Computed values

an adatom of Y on free-standing monolayer 2H-WS2 / HSE06 (remark: the same atoms are lower as another defect; such values missed their lab check) / transition level above valence band (+1/0) 1.60 eV / transition level below conduction band (+1/0) 0.76 eV / transition level relative to the vacuum level (+1/0) -4.52 eV / transition level above valence band (0/-1) 2.68 eV / transition level below conduction band (0/-1) -0.32 eV / transition level relative to the vacuum level (0/-1) -3.43 eV
cubic yttrium(III) oxide, Se_O / G0W0 from r2SCAN + r2SCAN relaxation energies (remark: an unsure finite-size correction; the host's gap may be too narrow; not converged with the cell's size; not checked against measurements) / transition level above valence band (+4/+2) 1.12 eV